DFT results

Task: estimate the transition-state theory on HSE06-D3(BJ)//r2SCAN+rVV10 result for the reaction O-[C3H9Si]* + MoOF4 → O-MoOF3* + [C3H9Si]F at a full inhibitor layer of (dimethylamino)trimethylsilane (bound by SiMe3(NMe2) + H* → SiC3H9* + C2H7N; 2.7 per nm²), less one molecule per cell, on OH-terminated amorphous Al₂O₃ (7.2 OH nm⁻²) (1.11 nm² periodic slab, gas held at 10 Pa) (remark: not checked against measurements; an unconfirmed saddle; one patch of a glass that a learned potential made; the slab has a lower form; with estimated vibrations).
Answer: log10 of the net rate per site in s⁻¹, ignoring competing reactions (250 °C) 0.6, log10 of the net rate per site in s⁻¹, ignoring competing reactions (400 °C) 0.7 and log10 of the net rate per site in s⁻¹, ignoring competing reactions (550 °C) 0.4

Q: What does transition-state theory on rev-vdW-DF2//r2SCAN+rVV10 give for the reaction HfCp(NMe2)3 → C11H22HfN3* + H* (by C-H scission; HfCp(NMe2)3 = (cyclopentadienyl)tris(dimethylamido)hafnium) at a full inhibitor layer of 1-hexyne (bound by BuCCH → C6H9* + ½ H2; 6.3 per nm²) on Ru(0001) (clean surface) (1.57 nm² periodic slab, gas held at 10 Pa) (remark: not checked against measurements; from a constrained structure, not a true saddle; the final products' energy is unknown; with estimated vibrations)?
A: The log10 of the net rate per site in s⁻¹, ignoring competing reactions (150 °C) is -105.7, the log10 of the net rate per site in s⁻¹, ignoring competing reactions (250 °C) is -86.8 and the log10 of the net rate per site in s⁻¹, ignoring competing reactions (350 °C) is -74.0.

Q: What does transition-state theory on optB88-vdW//r2SCAN+rVV10 give for the reaction Mo(NMe2)4 → Mo(NMe2)3* + NMe2* (Mo(NMe2)4 = tetrakis(dimethylamido)molybdenum) at a full inhibitor layer of bis(dimethylamino)dimethylsilane (bound by SiMe2(NMe2)2 → SiC6H17N2* + ½ H2; 2.0 per nm²), less one molecule per cell, on bare Mo(110) (1.54 nm² cell, gas at 10 Pa) (remark: not checked against measurements; from a constrained structure, not a true saddle; the inhibitors move aside, over an unknown barrier; the product can fall back, so it assumes a further step that takes 1 s; with estimated vibrations)?
A: The log10 of the net rate per site in s⁻¹, ignoring competing reactions (150 °C) is 3.9, the log10 of the net rate per site in s⁻¹, ignoring competing reactions (250 °C) is 1.5 and the log10 of the net rate per site in s⁻¹, ignoring competing reactions (350 °C) is -1.5.

Q: What does transition-state theory on rev-vdW-DF2//r2SCAN+rVV10 give for the reaction MoOF4 → MoOF3* + F* at a full inhibitor layer of (dimethylamino)trimethylsilane (bound by SiMe3(NMe2) + H* → SiC3H9* + C2H7N; 2.8 per nm²) on OH-terminated amorphous SiO₂ (4.1 OH nm⁻²) (1.45 nm² periodic slab, gas held at 10 Pa) (remark: not checked against measurements; a product has no bond to the surface, and might desorb; an unconfirmed saddle; one patch of a glass that a learned potential made; the product can fall back, so it assumes a further step that takes 1 s; the slab has a lower form; with estimated vibrations)?
A: The log10 of the net rate per site in s⁻¹, ignoring competing reactions (250 °C) is -10.8, the log10 of the net rate per site in s⁻¹, ignoring competing reactions (400 °C) is -10.9 and the log10 of the net rate per site in s⁻¹, ignoring competing reactions (550 °C) is -11.5.

Q: What does transition-state theory on optB88-vdW//r2SCAN+rVV10 give for the reaction [C4H9S]* + Ru(EtCp)2 → EtCp* + [C4H9S]Ru(EtCp) (Ru(EtCp)2 = bis(ethylcyclopentadienyl)ruthenium) at a full inhibitor layer of butanethiol (bound by BuSH + OH* → C4H9S* + H2O; 5.2 per nm²) on amorphous InGaZnO4 with 6.9 OH per nm² (1.16 nm² cell, gas at 10 Pa) (remark: not checked against measurements; from a constrained structure, not a true saddle; one patch of a glass that a learned potential made; the final products' energy is unknown; the slab has a lower form; with estimated vibrations)?
A: The log10 of the net rate per site in s⁻¹, ignoring competing reactions (150 °C) is -29.1, the log10 of the net rate per site in s⁻¹, ignoring competing reactions (250 °C) is -23.8 and the log10 of the net rate per site in s⁻¹, ignoring competing reactions (350 °C) is -20.3.

Q: What does transition-state theory on optB88-vdW//r2SCAN+rVV10 give for the reaction MoCl5 → MoCl4* + Cl* at a full inhibitor layer of 1-hexyne (bound by BuCCH → C6H9* + ½ H2; 5.4 per nm²) on bare W(110) (1.48 nm² cell, gas at 10 Pa) (remark: not checked against measurements; an unconfirmed saddle; the adsorbed precursor is ionized, so this holds only at about one per cell; the product can fall back, so it assumes a further step that takes 1 s; the top may be a constrained point on the way into the layer; with estimated vibrations)?
A: The log10 of the net rate per site in s⁻¹, ignoring competing reactions (250 °C) is -17.6, the log10 of the net rate per site in s⁻¹, ignoring competing reactions (400 °C) is -16.8 and the log10 of the net rate per site in s⁻¹, ignoring competing reactions (550 °C) is -16.2.

Q: What does transition-state theory on rev-vdW-DF2//r2SCAN+rVV10 give for the reaction [C2H3O2]* + Ru(EtCp)(dmpd) → dmpd* + [C2H3O2]Ru(EtCp) (Ru(EtCp)(dmpd) = (2,4-dimethylpentadienyl)(ethylcyclopentadienyl)ruthenium) at a full inhibitor layer of acetic acid (bound by AcOH + NH2* → C2H3O2* + NH3; 4.3 per nm²) on amorphous Si₃N₄ film surface with NH₂ and NH site densities of 4.3 and 4.3 nm⁻², respectively (1.16 nm² periodic slab, gas held at 10 Pa) (remark: not checked against measurements; from a constrained structure, not a true saddle; its edge-sharing tetrahedra may be unusually reactive; one patch of a glass that a learned potential made; the final products' energy is unknown; the slab has a lower form; with estimated vibrations)?
A: The log10 of the net rate per site in s⁻¹, ignoring competing reactions (150 °C) is -59.3, the log10 of the net rate per site in s⁻¹, ignoring competing reactions (250 °C) is -48.1 and the log10 of the net rate per site in s⁻¹, ignoring competing reactions (350 °C) is -40.5.

Task: estimate the transition-state theory on HSE06-D3(BJ)//r2SCAN+rVV10 result for the reaction O-H* + SiH4 → O-SiH3* + H2 on OH-terminated amorphous HfO₂ (6.7 OH nm⁻²) (1.19 nm² periodic slab, gas held at 10 Pa) (remark: r2SCAN+rVV10 missed its lab check on sticking probabilities; one patch of a glass that a learned potential made).
Answer: log10 of the net rate per site in s⁻¹, ignoring competing reactions (150 °C) -3.6, log10 of the net rate per site in s⁻¹, ignoring competing reactions (250 °C) -2.7, log10 of the net rate per site in s⁻¹, ignoring competing reactions (350 °C) -2.0 and log10 of the net rate per site in s⁻¹, ignoring competing reactions (450 °C) -1.5

Task: estimate the transition-state theory on rev-vdW-DF2//r2SCAN+rVV10 result for the reaction [C4H9O3P]H* + HfCl4 → [C4H9O3P]HfCl3* + HCl at a full inhibitor layer of butylphosphonic acid (bound by BuPO3H2 + OH* → PC4H10O3* + H2O; 3.4 per nm²), less one molecule per cell, on amorphous MoO₃ with 4.1 × 10¹⁴ OH/cm² (model of Mo native oxide) (1.46 nm² periodic slab, gas held at 10 Pa) (remark: not checked against measurements; a structure isn't fully relaxed; from a constrained structure, not a true saddle; one patch of a glass that a learned potential made; the reference layer relaxed to a lower form; with estimated vibrations).
Answer: log10 of the net rate per site in s⁻¹, ignoring competing reactions (150 °C) 4.1, log10 of the net rate per site in s⁻¹, ignoring competing reactions (250 °C) 4.0 and log10 of the net rate per site in s⁻¹, ignoring competing reactions (350 °C) 3.6

Task: estimate the transition-state theory on optB88-vdW//r2SCAN+rVV10 result for the reaction Si-H* + butanal → Si-(butanal·H)* on Si(100)-(2×1), with one H on each dimer atom (1.18 nm² cell, gas at 10 Pa) (remark: r2SCAN+rVV10 missed its lab check on sticking probabilities).
Answer: log10 of the net rate per site in s⁻¹, ignoring competing reactions (150 °C) -9.4, log10 of the net rate per site in s⁻¹, ignoring competing reactions (250 °C) -7.7, log10 of the net rate per site in s⁻¹, ignoring competing reactions (350 °C) -6.5 and log10 of the net rate per site in s⁻¹, ignoring competing reactions (450 °C) -5.7

Task: estimate the transition-state theory on r2SCAN+rVV10 result for the reaction RuCpEt(CO)2 → Ru(C5H5)Et(CO)* + CO* (RuCpEt(CO)2 = dicarbonyl(cyclopentadienyl)(ethyl)ruthenium) on Pt(111) (clean surface) (1.07 nm² periodic slab, gas held at 10 Pa) (remark: this method missed its lab check on sticking probabilities; its electronic state is in doubt).
Answer: log10 of the net rate per site in s⁻¹, ignoring competing reactions (150 °C) 4.2, log10 of the net rate per site in s⁻¹, ignoring competing reactions (250 °C) 4.1, log10 of the net rate per site in s⁻¹, ignoring competing reactions (350 °C) 4.0 and log10 of the net rate per site in s⁻¹, ignoring competing reactions (450 °C) 3.7

Q: What does transition-state theory on ωB97M-V//r2SCAN+rVV10 give for the reaction O-H* + Ru(tmm)(CO)3 → O-Ru(CO)3(tmm·H)* (Ru(tmm)(CO)3 = tricarbonyl(trimethylenemethane)ruthenium) on hydroxylated m-ZrO₂(1̄11) with 4.5 bridging OH/nm² (1.33 nm² periodic slab, gas held at 10 Pa) (remark: r2SCAN+rVV10 missed its lab check on sticking probabilities; a lower path may exist; the product can fall back, so it assumes a further step that takes 1 s; with estimated vibrations)?
A: The log10 of the net rate per site in s⁻¹, ignoring competing reactions (150 °C) is -7.9, the log10 of the net rate per site in s⁻¹, ignoring competing reactions (250 °C) is -9.0, the log10 of the net rate per site in s⁻¹, ignoring competing reactions (350 °C) is -9.7 and the log10 of the net rate per site in s⁻¹, ignoring competing reactions (450 °C) is -10.2.

Task: estimate the transition-state theory on r2SCAN+rVV10 result for the reaction HfCp2Cl2 → Hf(C5H5)Cl2* + C5H5* (HfCp2Cl2 = dichlorobis(cyclopentadienyl)hafnium) on Cu(111) (clean surface) (0.88 nm² periodic slab, gas held at 10 Pa) (remark: this method missed its lab check on sticking probabilities; a higher saddle may lie on the way; crowded by its periodic images; the product can fall back, so it assumes a further step that takes 1 s; the saddle covers only part of the step).
Answer: log10 of the net rate per site in s⁻¹, ignoring competing reactions (150 °C) 1.0, log10 of the net rate per site in s⁻¹, ignoring competing reactions (250 °C) -1.5, log10 of the net rate per site in s⁻¹, ignoring competing reactions (350 °C) -3.4 and log10 of the net rate per site in s⁻¹, ignoring competing reactions (450 °C) -4.7

Q: What does transition-state theory on r2SCAN+rVV10 give for the reaction [C6H5S]* + Ru(tmm)(CO)3 → [C6H5S]Ru(tmm)(CO)2* + CO (Ru(tmm)(CO)3 = tricarbonyl(trimethylenemethane)ruthenium) at a full inhibitor layer of benzenethiol (bound by PhSH → C6H5S* + ½ H2; 2.8 per nm²) on TiN (100), bare (1.78 nm² periodic slab, gas held at 10 Pa) (remark: not checked against measurements; a higher saddle may lie on the way; a spectator ligand has slipped on or left its metal; an unconfirmed saddle; its electronic state is in doubt; the separated products may be too high; with estimated vibrations)?
A: The log10 of the net rate per site in s⁻¹, ignoring competing reactions (150 °C) is -14.1, the log10 of the net rate per site in s⁻¹, ignoring competing reactions (250 °C) is -11.9 and the log10 of the net rate per site in s⁻¹, ignoring competing reactions (350 °C) is -10.3.

Q: What does transition-state theory on rev-vdW-DF2//r2SCAN+rVV10 give for the reaction O-H* + HfCp2Me2 → O-Hf(C5H5)Me2* + CpH (HfCp2Me2 = bis(cyclopentadienyl)dimethylhafnium) on amorphous TiO2 with 4.1 OH per nm² (1.46 nm² cell, gas at 10 Pa) (remark: this method missed its lab check on sticking probabilities; one patch of a glass that a learned potential made; with estimated vibrations)?
A: The log10 of the net rate per site in s⁻¹, ignoring competing reactions (150 °C) is -4.9, the log10 of the net rate per site in s⁻¹, ignoring competing reactions (250 °C) is -4.5, the log10 of the net rate per site in s⁻¹, ignoring competing reactions (350 °C) is -4.1 and the log10 of the net rate per site in s⁻¹, ignoring competing reactions (450 °C) is -3.9.

Q: What does transition-state theory on rev-vdW-DF2//r2SCAN+rVV10 give for the reaction SiH3Me → SiH2Me* + H* (SiH3Me = methylsilane) on Ge(100)-(2×1), with one H on each dimer atom (1.28 nm² cell, gas at 10 Pa) (remark: this method missed its lab check on sticking probabilities; the product can fall back, so it assumes a further step that takes 1 s; with estimated vibrations)?
A: The log10 of the net rate per site in s⁻¹, ignoring competing reactions (150 °C) is -15.2, the log10 of the net rate per site in s⁻¹, ignoring competing reactions (250 °C) is -12.0, the log10 of the net rate per site in s⁻¹, ignoring competing reactions (350 °C) is -10.4 and the log10 of the net rate per site in s⁻¹, ignoring competing reactions (450 °C) is -10.5.

Task: estimate the transition-state theory on HSE06-D3(BJ)//r2SCAN+rVV10 result for the reaction O-H* + Ru(tmm)(CO)3 → O-Ru(CO)3(tmm·H)* (Ru(tmm)(CO)3 = tricarbonyl(trimethylenemethane)ruthenium) at a full inhibitor layer of (dimethylamino)trimethylsilane (bound by SiMe3(NMe2) + H* → SiC3H9* + C2H7N; 2.5 per nm²), less one molecule per cell, on NH₂/OH/NH-terminated amorphous Si₂N₂O (1.7, 3.4 and 3.4 groups/nm², respectively) (1.18 nm² periodic slab, gas held at 10 Pa) (remark: not checked against measurements; its edge-sharing tetrahedra may be unusually reactive; one patch of a glass that a learned potential made; the product can fall back, so it assumes a further step that takes 1 s; the slab has a lower form; with estimated vibrations).
Answer: log10 of the net rate per site in s⁻¹, ignoring competing reactions (150 °C) -22.3, log10 of the net rate per site in s⁻¹, ignoring competing reactions (250 °C) -20.6 and log10 of the net rate per site in s⁻¹, ignoring competing reactions (350 °C) -19.5

Task: estimate the transition-state theory on rev-vdW-DF2//r2SCAN+rVV10 result for the reaction Hf(NMe2)4 → HfC8H24N4(H2)* (in which the surface's O-H bond parts, with what it took from the surface in brackets; Hf(NMe2)4 = tetrakis(dimethylamido)hafnium) at a full inhibitor layer of (dimethylamino)trimethylsilane (bound by SiMe3(NMe2) + H* → SiC3H9* + C2H7N; 2.7 per nm²), less one molecule per cell, on amorphous WO₃ with 4.1 OH/nm² (model of the native oxide on W) (1.46 nm² periodic slab, gas held at 10 Pa) (remark: not checked against measurements; an unconfirmed saddle; one patch of a glass that a learned potential made; the product can fall back, so it assumes a further step that takes 1 s; with estimated vibrations).
Answer: log10 of the net rate per site in s⁻¹, ignoring competing reactions (150 °C) -18.4, log10 of the net rate per site in s⁻¹, ignoring competing reactions (250 °C) -18.5 and log10 of the net rate per site in s⁻¹, ignoring competing reactions (350 °C) -18.5

Q: What does transition-state theory on optB88-vdW//r2SCAN+rVV10 give for the reaction [C2H3O2]* + HfCl4 → Cl* + [C2H3O2]HfCl3* at a full inhibitor layer of acetic acid (bound by AcOH + OH* → C2H3O2* + H2O; 3.8 per nm²), less one molecule per cell, on model Ru native oxide: disordered RuO₂ overlayer on Ru(0001), 3.8 OH per nm² (1.57 nm² periodic slab, gas held at 10 Pa) (remark: not checked against measurements; its electronic state is in doubt; one patch of a glass that a learned potential made; the product can fall back, so it assumes a further step that takes 1 s; the reference layer relaxed to a lower form; with estimated vibrations)?
A: The log10 of the net rate per site in s⁻¹, ignoring competing reactions (150 °C) is -1.7, the log10 of the net rate per site in s⁻¹, ignoring competing reactions (250 °C) is -1.4 and the log10 of the net rate per site in s⁻¹, ignoring competing reactions (350 °C) is -2.8.

Q: What does transition-state theory on optB88-vdW//r2SCAN+rVV10 give for the reaction MoCl5 → MoCl4* + Cl* on Ta(110) (clean surface) (1.23 nm² periodic slab, gas held at 10 Pa) (remark: r2SCAN+rVV10 missed its lab check on sticking probabilities; a lower, reacted state exists; no saddle was found; the path is probably at a poor site; the product can fall back, so it assumes a further step that takes 1 s)?
A: The log10 of the net rate per site in s⁻¹, ignoring competing reactions (150 °C) is -0.9, the log10 of the net rate per site in s⁻¹, ignoring competing reactions (250 °C) is -0.8, the log10 of the net rate per site in s⁻¹, ignoring competing reactions (350 °C) is -0.7 and the log10 of the net rate per site in s⁻¹, ignoring competing reactions (450 °C) is -0.6.